DFT results

orthorhombic Ag6Cu5Al (space group Amm2)
functional: LDA
density of states within about 0.4 eV of the Fermi energy: 0.312 states/eV per atom

tetragonal FeNi4Zn3 (space group P4/mmm)
functional: r²SCAN
density of states within about 0.4 eV of the Fermi energy: 0.473 states/eV per atom
spin polarisation in the vicinity of the Fermi level: -31.70 %
maximum local spin moment: 3.152 Bohr magnetons

orthorhombic Mg2Ir3Zn3 (space group Amm2), Co_Ir defect (site 2 of 2), 1/9 substitution
functional: PBEsol
density of states within about 0.4 eV of the Fermi energy: 0.575 states/eV per atom
spin polarisation in the vicinity of the Fermi level: -18.95 %
net μ_spin per cell: 1.074 Bohr magnetons
maximum local spin moment: 1.120 Bohr magnetons

B2 TiRu (space group Pm-3m), Cu substituting for Ti, 6.25% Cu
functional: PBEsol
density of states within about 0.4 eV of the Fermi energy: 0.380 states/eV per atom

L12 TiIr3 (space group Pm-3m), Pd_Ir defect, 1/24 substitution
functional: r²SCAN
density of states within about 0.4 eV of the Fermi energy: 0.687 states/eV per atom

cubic LaAg5 (space group F-43m)
functional: PBEsol
density of states within about 0.4 eV of the Fermi energy: 0.487 states/eV per atom

cubic Rb2AcOsO6 (space group Fm-3m), Cl_O defect, dopant: Cl, 4.17%
functional: r²SCAN+SOC
density of states within about 0.4 eV of the Fermi energy: 0.449 states/eV per atom

tetragonal Pd5AuCu2 (space group I4/mmm), Pt_Cu defect, 1/8 substitution
functional: HSE06
density of states within about 0.4 eV of the Fermi energy: 0.580 states/eV per atom

Nb6Mo5Al (space group C2/m), neutral Mo vacancy (site 3 of 3), 24-atom cell
functional: MS2
density of states within about 0.4 eV of the Fermi energy: 0.717 states/eV per atom

Zr2Nb3Fe (space group R-3m), Sc substituting for Nb, 16.7% Sc
functional: HSE06
density of states within about 0.4 eV of the Fermi energy: 0.672 states/eV per atom

tetragonal TaRu2Pt (space group P4/mmm)
functional: r²SCAN
density of states within about 0.4 eV of the Fermi energy: 0.719 states/eV per atom

trigonal Nb5MoC3N3 (space group P3m1), neutral V_Nb defect (site 1 of 5), periodic cell with 48 atoms
functional: mBEEF
density of states within about 0.4 eV of the Fermi energy: 0.331 states/eV per atom

rhombohedral SrNiSi2 (space group R3m), neutral V_Sr defect, periodic cell with 32 atoms
functional: HSE06
density of states within about 0.4 eV of the Fermi energy: 0.201 states/eV per atom

YCu3O4 (space group Pm-3n)
functional: MS0
density of states within about 0.4 eV of the Fermi energy: 0.383 states/eV per atom

Pt2Pd5Al (space group Pbam), neutral N interstitial, 32-atom cell
functional: BLYP
density of states within about 0.4 eV of the Fermi energy: 0.893 states/eV per atom

cubic ScHfPtPd (space group F-43m), neutral V_Pd defect, periodic cell with 32 atoms
functional: MVS
density of states within about 0.4 eV of the Fermi energy: 0.801 states/eV per atom